First-principles data

wurtzite AlN (P63mc), Ge on Al's site next to Li on Al's site, charge 0, spin 1/2, about Cs symmetry, nucleus: N with 4 Al at 1.89 to 1.91 Å, 2.88 Å from the atom with the most spin, mean of 2 alike by PBEsol on HSE06 geometries -> a_iso(¹⁴N) 2.31 MHz, axial part b of the ¹⁴N hyperfine interaction (A∥ = a_iso + 2b) 2.66 MHz, ¹⁴N nuclear quadrupole coupling constant 0.23 MHz, N↑ − N↓ in the atom's Voronoi cell 0.050 electrons